First-principles data

Q: What does optB86b-vdW on r2SCAN geometries give for vacancy-mediated nickel diffusion in ZrB2 (P6/mmm) (substitutional on the Zr site, paired with V_Zr) (remark: not checked against measurements; an upper bound; a lower path may be missing; activation energies built on it missed their lab check)?
A: The in-plane migration barrier, (001) plane is 4.04 eV and the peak energy of the highest impurity–vacancy exchange step, measured from the most strongly bound impurity–vacancy pair is 0.82 eV.

Task: estimate the RPBE result for Zr(ads) on the CrB-type ZrAl(111) surface (Al/Zr termination) (bulk-truncated surface, most stable termination) (remark: the same calculation in r2SCAN missed its lab check on pure metals' adatoms; uses lower magnetic states in which it wasn't relaxed).
Answer: migration barrier along [10-1] 0.53 eV, ΔEf + ΔEm for diffusive transport along [10-1], stoichiometric crystal at 300 °C 1.64 eV, hopping barrier across [10-1] 1.30 eV and effective diffusion barrier across [10-1], formation energy plus migration barrier, stoichiometric crystal at 300 °C 2.41 eV

Task: estimate the optB86b-vdW on r2SCAN geometries result for vacancy-mediated cobalt diffusion in MoP (P-6m2) (substitutional on the P site, paired with V_P) (remark: not checked against measurements; an upper bound; activation energies built on it missed their lab check).
Answer: in-plane migration barrier, (001) plane 1.80 eV, upper-bound activation energy for migration in three dimensions 3.01 eV and peak energy of the highest impurity–vacancy exchange step, measured from the most strongly bound impurity–vacancy pair 0.64 eV

Q: What does DD-PBE0 give for diffusion of the O vacancy along the (101) twin boundary in monoclinic ZrO2 (charge +2) (remark: not checked against measurements; no finite-size charge correction)?
A: The migration barrier along [010] is 1.36 eV, the migration barrier along [-101] is 0.77 eV and the minimum migration barrier over directions, relative to the bulk value is 0.03 eV.

Q: What does RPBE give for diffusion of the Si vacancy along the Σ5 (210)[001] symmetric tilt grain boundary in fluorite NiSi2 (remark: not checked against measurements)?
A: The migration barrier along [001] is 0.76 eV, the migration barrier along [1-20] is 0.76 eV, the minimum migration barrier over directions, relative to the bulk value is -0.44 eV and the migration barrier in the easiest direction minus the bulk's, plus the segregation energy is -0.56 eV.

Q: What does DFT (r2SCAN) give for diffusion of the Si self-interstitial along the coincidence interface of tetragonal MoSi2(110) with Ru(0001) (surface cell ratio 7:19, misorientation 4.2°, Ru strain ε1 = 1.6%, ε2 = 1.3%) (remark: this method missed its lab check; an idealized interface; metastable, as the host can rebuild around the defect; the defect probably lies lower away from the interface)?
A: The migration barrier along [-111] is 1.20 eV, the activation energy for in-plane migration normal to [-111] is 1.20 eV, the minimum migration barrier over directions, relative to the bulk value is 0.78 eV and the migration barrier in the easiest direction minus the bulk's, plus the segregation energy is -2.86 eV.

Task: estimate the RPBE result for diffusion of the W self-interstitial along the (114)[1-10] symmetric tilt grain boundary in C11b WSi2 (remark: not checked against measurements; a path might leave an antisite behind).
Answer: migration barrier along [1-10] 2.12 eV, migration barrier along [22-1] 2.34 eV, minimum migration barrier over directions, relative to the bulk value 0.57 eV and migration barrier in the easiest direction minus the bulk's, plus the segregation energy -4.95 eV

Task: estimate the DFT (r2SCAN) result for Ca_i in Al2Ca (Fd-3m) (remark: this method missed its lab check on diffusion in compounds; its lowest form is Ca on Al's site plus Al interstitial; a lower path may exist).
Answer: activation barrier for hopping 0.87 eV, activation enthalpy of diffusion, ΔHf + ΔHm, at stoichiometry and 300 °C 5.23 eV and Em relative to the lowest metastable minimum on the path 0.05 eV